| Compound | Symmetry | Theory | Result |
|---|---|---|---|
| tetragonal Cs₂MnF₂Cl₄ | I4/mmm | DD-r2SCANH | maximum spin magnetic moment on a single atom 3.317 Bohr magnetons |
| rhombohedral CaMnF₆ | R3̄ | PBEsol | net magnetization 0.38 μB per atom |